* β-gallium oxide (C2/m), native Ga interstitial (Ga$_\text{i}$), charge +2, spin 1/2, about Cs symmetry, nucleus: Ga with 4 O at 1.82 to 2.13 Å and 1 Ga at 2.49 Å, part of the defect and with the most spin: r²SCAN on HSE06 geometries (remark: this charge is never the stable one; the isotropic part lacks core polarization; in a test radical the isotropic part was over 25% off the all-electron value) Fermi contact term for ⁶⁹Ga 2133 MHz, Ga-69 dipolar hyperfine constant A$_{dip}$ (A∥ = A$_{iso}$ + 2A_dip) 67.8 MHz
* wurtzite gallium nitride, Ge–vacancy complex (GeGa–VGa), charge +1, spin 3/2, about C1 symmetry, nucleus: Ga with 4 N at 1.93 to 1.94 Å, 3.89 Å from the atom with the most spin, mean of 3 alike: DFT-HSE06 (remark: the ground state is unsure; the isotropic part lacks core polarization) Fermi contact term for ⁶⁹Ga -34.1 MHz, Ga-69 dipolar hyperfine constant A$_{dip}$ (A∥ = A$_{iso}$ + 2A_dip) -0.35 MHz
* IGZO (P2/m), Al–vacancy complex (AlZn–VZn), Ga and Zn ordered in rows, charge 0, spin 1/2, about C1 symmetry, nucleus: Ga with 5 O at 1.87 to 2.17 Å, 1.9 Å from the atom with the most spin: PBEsol on HSE06 geometries (remark: this charge is never the stable one; the isotropic part lacks core polarization) Fermi contact term for ⁶⁹Ga -84.6 MHz, Ga-69 dipolar hyperfine constant A$_{dip}$ (A∥ = A$_{iso}$ + 2A_dip) -1.31 MHz